Computed values

crystal & case & theory & remark & result \\
\hline
O-site vacancy in 1:2 In:Zn amorphous oxide (cation atomic ratio) & electron chemical potential at the CBM, 26 sampled sites that can bind excess electrons & r2SCAN & a learned potential made the glass; not checked against measurements & percentage of sites favoring the 0 charge state energetically 4 % \\
oxygen vacancy in amorphous indium–gallium–magnesium oxide (In:Ga:Mg atomic ratio 1:1:1) & electron chemical potential at the CBM, 24 sampled sites that can bind excess electrons & HSE06 & a learned potential made the glass; not checked against measurements & percentage of sites favoring the 0 charge state energetically 92 %; percentage of sites favoring the +2 charge state energetically 8 % \\